First-principles data

Task: estimate the HSE06 ΔSCF on r²SCAN+rVV10 geometries result for a C atom (in C5HCuF6O2; bonded to 3 F and C; one of 2 alike) of the adsorbed product of the step O-H* + Cu(hfac)2 → O-Cu(hfac)* + Hhfac on α-cristobalite SiO2(101) with 4.9 single silanols per nm² (coverage 0.61 per nm²) (remark: its lab check passed, but had no case like this; the product may have lower forms).
Answer: C 1s BE (vs. E_vac of the adsorbate-free surface, one-point calibration to experiment) 298.87 eV

Task: estimate the r²SCAN ΔSCF on r²SCAN+rVV10 geometries result for a C atom (bonded to 3 H and N; one of 4 alike) of intact adsorbed SiMe2(NMe2)2 on fluorinated monoclinic HfO2(001), with 7.6 bridging F per nm² (coverage 0.95 per nm²) (remark: its lab check passed, but had no case like this; one of several forms of this termination; the surface is metastable, as it has a lower form).
Answer: C 1s BE (vs. E_vac of the adsorbate-free surface, one-point calibration to experiment) 291.31 eV